Compound & Symmetry & Method & Result \\
\hline
ZrMnGe & P4/nmm & r2SCAN meta-GGA & average energy of a set of vacancies 2.22 eV \\
ThGaSe$_3$ & R$\bar{3}$ & r2SCAN+D4 & computed minimum direct band gap 1.58 eV \\